* C7Ta8Zr3 [#164], (10-16) slab: r²SCAN surface formation energy 2.3 J/m^2
* Li8P2Se [#71], (110) slab: r²SCAN surface formation energy 0.4 J/m^2
* Ni12P5 [I4/m], (321) surface, no spin: r²SCAN surface formation energy 1.6 J/m^2
* Rb2Se3V [#12], (010) slab: r²SCAN surface formation energy 0.2 J/m^2